First-principles data

Compound & System & Method & Remark & Result \\
\hline
W(110) (clean surface) & reaction MoCl5 → MoCl4* + Cl* at a full inhibitor layer of bis(dimethylamino)dimethylsilane (bound by SiMe2(NMe2)2 → SiC4H12N* + C2H6N*; 1.3 per nm²), less one molecule per cell,, A = 1.48 nm² per cell & rev-vdW-DF2//r2SCAN+rVV10 & not checked against measurements & apparent activation energy relative to the separated reactants -5.66 eV; surface reaction barrier starting from the adsorbed state 0.42 eV; ΔE_TS = E_TS(with inhibitor) − E_TS(without inhibitor), best site on each surface 0.48 eV; ΔE, separated reactants → adsorbed products -5.95 eV \\
methylated amorphous SiO2 with 2.8 Si-CH3/nm² and 1.4 OH/nm² (model of SiOCH) & reaction O-H* + MoO2Cl2 → O-MoO2Cl* + HCl at a full inhibitor layer of butylphosphonic acid (bound by BuPO3H2 + OH* → PC4H10O3* + H2O; 0.7 per nm²), A = 1.45 nm² per cell & ωB97M-V//r2SCAN+rVV10 & not checked against measurements; an unconfirmed saddle; one patch of a glass that a learned potential made; the slab may have a lower form & apparent activation energy relative to the separated reactants 0.74 eV; surface reaction barrier starting from the adsorbed state 1.66 eV \\
a-HfO2 (6.7 OH/nm²) & reaction HfCl4 → HfCl3* + Cl* at a full inhibitor layer of 2,2,6,6-tetramethyl-3,5-heptanedione (enol) (bound by Hthd + OH* → C11H19O2* + H2O; 1.7 per nm²), A = 1.19 nm² per cell & r2SCAN+rVV10 & not checked against measurements; from a constrained structure, not a true saddle; one patch of a glass that a learned potential made; the top may be a constrained point on the way into the layer & apparent activation energy relative to the separated reactants 0.86 eV; ΔE_TS = E_TS(with inhibitor) − E_TS(without inhibitor), best site on each surface 3.14 eV \\
a-Al2O3 (7.2 OH/nm²) & reaction [C6H6N]* + Mo(C6H6)2 → [C6H6N]Mo(C6H6)* + C6H6 at a full inhibitor layer of aniline (bound by aniline + OH* → C6H6N* + H2O; 4.5 per nm²), less one molecule per cell,, A = 1.11 nm² per cell & r2SCAN+rVV10 & not checked against measurements; a structure isn't fully relaxed; from a constrained structure, not a true saddle; one patch of a glass that a learned potential made; the slab has a lower form; the true top may be higher & apparent activation energy relative to the separated reactants 1.93 eV \\
Ru(0001) (clean surface) & reaction MoO2Cl2 → MoO2Cl* + Cl* at a full inhibitor layer of ethanol (bound by EtOH → C2H5O* + ½ H2; 5.7 per nm²), A = 1.57 nm² per cell & optB88-vdW//r2SCAN+rVV10 & not checked against measurements; the inhibitors move aside, over an unknown barrier; the top may be a constrained point on the way into the layer & apparent activation energy relative to the separated reactants -0.10 eV \\
amorphous Si3N4, surface groups: 4.3 NH2/nm² + 4.3 NH/nm² & reaction N-H* + MoCl5 → N-MoCl4* + HCl at a full inhibitor layer of HCOOH (bound by HCOOH + NH2* → CHO2* + NH3; 4.3 per nm²), less one molecule per cell,, A = 1.16 nm² per cell & HSE06-D3(BJ)//r2SCAN+rVV10 & not checked against measurements; its edge-sharing tetrahedra may be unusually reactive; one patch of a glass that a learned potential made; the slab has a lower form & apparent activation energy relative to the separated reactants -0.13 eV; surface reaction barrier starting from the adsorbed state 1.22 eV; ΔE_TS = E_TS(with inhibitor) − E_TS(without inhibitor), best site on each surface 1.14 eV; ΔE, separated reactants → adsorbed products -1.58 eV; reaction energy from the separated reactants to the separated products -1.16 eV \\
Cu(111) (clean surface) & reaction Ta(NMe2)5 → Ta(NMe2)4* + NMe2* (Ta(NMe2)5 = pentakis(dimethylamido)tantalum) at a full inhibitor layer of acetic acid (bound by AcOH → C2H3O2* + ½ H2; 6.7 per nm²), A = 1.48 nm² per cell & optB88-vdW//r2SCAN+rVV10 & not checked against measurements; a surface atom is drawn up, over an unknown barrier; from a constrained structure, not a true saddle; the inhibitors move aside, over an unknown barrier & apparent activation energy relative to the separated reactants 1.28 eV; surface reaction barrier starting from the adsorbed state 2.06 eV; ΔE_TS = E_TS(with inhibitor) − E_TS(without inhibitor), best site on each surface 1.21 eV \\
NH-terminated TiN(111) (a full NH monolayer on the sites of the next N layer) & reaction N-H* + RuO4 → N* and (RuO4·H)*, A = 0.93 nm² per cell & RPBE//r2SCAN+rVV10 & r2SCAN+rVV10 missed its lab check on barriers & apparent activation energy relative to the separated reactants -1.12 eV \\